DFT-PBE run on As1 Ga3 P1 Sb1 [Imm2] finished: elastic Debye temperature = 313.1 K
DFT-PBEsol run on GeSi2O6 [C222], +1% biaxial strain in the (100) plane finished: mean electron mass = 0.54 electron masses
DFT-PBE run on rhombohedral bismuth ferrite, +3% biaxial strain parallel to (0001), zero out-of-plane strain finished: largest spin moment on one atom = 3.736 μB, energy relative to the unstrained cell = 19.14 meV/atom, mean in-plane stress, positive in tension = 7.613 GPa [expt.: unstrained BiFeO3 (R3c): ordered moment = 3.8 μB (for Fe, approximate)]
DFT-PBE run on Al1 Co1 Ni1 [F-43m], ε_biax = -0.75% in the (001) plane finished: density of states within about 0.2 eV of the Fermi level = 1.542 states/eV per atom, mean Fermi velocity = 1.779 10⁵ m/s, spin polarisation near the Fermi level = -66.93 %, largest spin moment on one atom = 0.884 μB, energy relative to the unstrained cell = 0.718 meV/atom, mean in-plane stress, positive in tension = -0.917 GPa
DFT (LDA) run on B2 VFe, -1.5% biaxial strain parallel to (001), zero out-of-plane strain finished: density of states within about 0.2 eV of the Fermi level = 1.511 states/eV per atom, mean Fermi velocity = 2.585 10⁵ m/s, spin polarisation near the Fermi level = 56.06 %, largest spin moment on one atom = 0.674 μB [expt.: unstrained VFe (CsCl type, ordered, Pm-3m): ordered moment = 1.14 μB (for Fe, approximate, derived from sublattice moments of 80% ordered sample)]
DFT-PBEsol run on C2 Si1 Ta1 [R3m] finished: lowest optical phonon at the zone centre (negative if imaginary) = 137.8 cm⁻¹
DFT-PBEsol run on CoO (cobalt(II) oxide) [R3m], -3% biaxial strain parallel to (0001), zero out-of-plane strain finished: mean distance to the nearest neighbour = 1.841 Å
DFT-PBEsol run on Co2 Cu1 [C2/m] finished: energy of formation = 0.10 eV per atom
DFT-PBE run on S5 Te1 Zr3, 2D sheet finished: ionization potential = 5.91 eV
DFT-PBE run on β-quartz silica (remark: doubtful: it includes the strain energy of another functional's geometry) finished: energy of formation = -2.79 eV per atom [expt.: SiO2 (α quartz, P3121): formation enthalpy = -911 kJ/mol, or -3.15 eV/atom (298.15 K)]
DFT-PBEsol run on ZrO2 (zirconia) [Pbcn], +6.75% [100]/[001] shear strain finished: mean distance to the nearest neighbour = 2.065 Å, shortest distance from Zr to its first shell of neighbours = 2.020 Å, longest distance from Zr to its first shell of neighbours = 2.198 Å
DFT-PBE run on Ag8 K1 Lu1 Sb4 [C2/m], under 3 GPa pressure finished: density of states within about 0.4 eV of the Fermi level = 0.200 states/eV per atom
DFT (LDA) run on Pb2HfTiO6 [Amm2] finished: theoretical band gap = 2.25 eV
WC run on Ta3W2C5 [C2/m] finished: volume = 10.8 Å³ per atom
DFT-PBE run on As1 Ga3 P2 [Imm2] finished: shear modulus (Hill average) = 47.43 GPa, Young's modulus (Hill average) = 116.4 GPa, Poisson's ratio (Hill average) = 0.227, Vickers hardness (empirical estimate) = 7.161 GPa, longitudinal speed of sound in a polycrystal = 5.523 km/s
DFT-PBE run on La4SbBi3 [Pm-3m] (remark: doubtful) finished: shear modulus (Hill average) = 21.59 GPa, Young's modulus (Hill average) = 55.94 GPa, elastic constant C11 = 109.0 GPa, elastic constant C12 = 13.91 GPa, elastic constant C44 = 11.92 GPa, Poisson's ratio (Hill average) = 0.295